| crystal | system | functional | Bader charge of C (ground state) [e] |
|---|---|---|---|
| alpha-quartz SiO2 | carbon–fluorine complex (C_O–F_i), charge +1, atom: C with 1 F at 1.29 Å and 2 Si at 1.90 to 1.91 Å, part of the defect | DFT (r2SCAN) | -0.19 |